Computed values

amorphous Ga-Zn oxide (Ga:Zn = 1:5), O atom (neighbours Ga at 1.86 Å (which has 4 O), Zn at 1.96 Å (4 O), Zn at 2.04 Å (4 O), Zn at 2.05 Å (2 O); 2.43 Å from the defect) at an O vacancy with one H 2.6 Å away (charge -1; as H on metal; the missing O was bonded to 1 Ga and 2 Zn; the metals nearest to the vacant site are Zn at 1.4 Å, Zn at 1.5 Å, Zn at 1.8 Å, Ga at 2.5 Å and Zn at 2.9 Å); r²SCAN (remark: such values missed their lab check; a learned potential made the glass; it may ionize in a larger cell; metals trap two of the electrons, and in HSE06 such forms are almost never as stable as charge +1); ¹⁷O C_Q: -2.57 MHz; η (EFG): 0.43
In2O3 (amorphous), O atom (bonded to 4 In; 3.93 Å from the defect) at interstitial H (charge -1; as a hydroxyl; nearest metals In at 2.6 Å, In at 2.7 Å, In at 2.7 Å, In at 2.7 Å and In at 2.9 Å); r²SCAN (remark: such values missed their lab check; a learned potential made the glass; it may ionize in a larger cell; metals trap two of the electrons, and in HSE06 such forms are almost never as stable as charge +1); ¹⁷O C_Q: 2.51 MHz; η (EFG): 0.37
amorphous Ga-Zn oxide (Ga:Zn = 2:1), O atom (bonded to 3 Ga; 3.13 Å from the defect) at interstitial H (charge +1; as a hydroxyl; nearest metals Ga at 2.2 Å, Ga at 2.4 Å, Ga at 2.6 Å, Ga at 3.1 Å and Zn at 3.3 Å); LAK on r2SCAN geometries (remark: such values missed their lab check; a learned potential made the glass); ¹⁷O C_Q: 4.81 MHz
amorphous 2:3:1 indium-gallium-zinc oxide, O atom (bonded to 3 In and 1 Zn; 3.35 Å from the defect) at an O vacancy (charge 0; the missing O was bonded to 2 In, 1 Ga and 1 Zn; nearest metals Zn at 1.4 Å, In at 1.8 Å, In at 2.3 Å, Ga at 2.7 Å and Ga at 3.8 Å); r²SCAN (remark: such values missed their lab check; a learned potential made the glass); ¹⁷O C_Q: 1.30 MHz; η (EFG): 0.74